Calculated properties

When MgCdZn3Te5 in R3m is calculated with LDA (remark: doubtful: it includes the strain energy of another functional's geometry), the formation energy per atom is -0.44 eV per atom.